First-principles data

1. 6H-SiC, initial space group P63mc, form 2: PBEsol energy per atom referenced to form 1 in space group P63mc -0.32 meV per atom
2. Ga₂PAs [P3m1, No. 156], +4.5% shear deformation between [11-20] and [1-100]: r2SCAN lowest ω_opt(Γ) (< 0 if imaginary) 68.42 cm⁻¹